Calculated properties

## Ca2Sn2SiP (P4mm)
DFT (PBEsol) results
bulk modulus K: 43 GPa

## Ac2ZnO4 (I4/mmm)
hybrid DFT (HSE06) results
remark: without LO-TO splitting
ω_max(Γ): 612 cm^-1

## Rb2SO2F4 (I4/mmm)
DFT (PBEsol) results
E_f: -2.01 eV atom⁻¹

## TiIrRhPt (Pmmm)
PET-MAD-S 1.6 (machine-learned potential) results
average volume per atom: 14.4 Å^3/atom

## MgBa2F6 (P-3m1)
DFT (r2SCAN) results
static k value: 12.0

## NbSr2O4 (I4/mmm), at 20 GPa
DFT (PBEsol) results
lowest optical phonon frequency at Γ (imaginary shown as negative): 126.9 cm^-1

## Au2Al2Se3Te (C2), at 6 GPa
r2SCAN+D3(BJ) results
remark: without LO-TO splitting
ω_max(Γ): 397 cm^-1

## SnPtO4 (I41md)
DFT (PBEsol) results
CBM effective mass: 0.44 m_0

## InK3I4 (I4/mmm), +3% uniaxial strain along [100], other dimensions held
DFT-LDA results
strain energy: 4.298 meV atom⁻¹
uniaxial stress (+ tensile, − compressive): 1.081 GPa

## AlScF6 (Fm-3m)
BLYP results
remark: doubtful: it includes the strain energy of another functional's geometry
E_f: -4.09 eV atom⁻¹

## La3MgO (Pm-3m)
DFT (r2SCAN) results
remark: doubtful
density of electronic states g(E) within roughly 0.2 eV on either side of the Fermi level: 0.657 states/eV per atom

## Mg4ZnO5 (Immm), -3% biaxial strain in the (010) plane
HSE06+BSE results
binding energy of the lowest zero-momentum exciton: 0.540 eV
refractive index at 589 nm including excitonic effects: 1.848